Calculated properties

formula & space group & case & theory & strain-induced change in total energy [meV/atom] & longitudinal stress in uniaxial tension (+) or compression (−) [GPa] \\
\hline
VCsS$_{2}$ & #15 & -1% uniaxial strain parallel to [010] & SevenNet-l3i5 (machine-learned potential) & 0.133 & -0.136 \\
In2Ga4AlP7 & Imm2 & -1% uniaxial strain along [100] & r2SCAN & 0.879 & -1.300 \\